Computed values

HSE06 (partly with r2SCAN force constants) + T-matrix and Boltzmann transport predicts that oxygen incorporated on the carbon sublattice in 4H-SiC (4H polytype, hexagonal (h) C site, charge +2, no free-carrier scattering, 1e20 defects/cm³, averaged over directions) (remark: the same calculation in r2SCAN missed its lab check on dopants that give free carriers; the defect's scattering is probably a little low) has a lattice thermal conductivity κL at 300 K including only the force-constant perturbation of the defect of 254 W/m-K.